bare Cu(111) slab, surface Cu atom (bonded to 9 Cu, and to Cl of the adsorbate; 0.1 Å above the adsorbate-free surface's top heavy atom; one of 2 alike) beside intact adsorbed SbCl3, coverage 1.14 × 10¹⁴ cm⁻² | r2SCAN+rVV10 (remark: at best metastable, as a reacted form is lower) | length of the shortest copper–copper bond 2.51 Å | length of the longest copper–copper bond 2.58 Å | Cu(surface)-Cl(adsorbate) bond distance 2.53 Å